{"formula": "Sc-doped ZnO (P63mc, 6.25% of Zn sites substituted, 2.6×10²¹ cm⁻³)", "case": "periodic array of neutral dopants, at the undoped r2SCAN lattice, no spin-orbit coupling", "xc": "TASK on r2SCAN geometries", "remark": "not checked against measurements", "EF − EC [eV]": 1.666}